DFT results

## PdPbO₂ in Imma
r2SCAN results
enthalpy of formation: -0.93 eV atom⁻¹

## In₂AuPSe₂ in I4̄m2
r2SCAN+rVV10 results
total magnetic moment per atom: 0.00 μB/atom

## BiPtLi in F4̄3m
r2SCAN results
volume: 21.2 Å^3/atom

## Zn₂PdCa₂ in Immm, (0 0 1) facet
r2SCAN+rVV10 results
γ_surf: 0.76 J/m2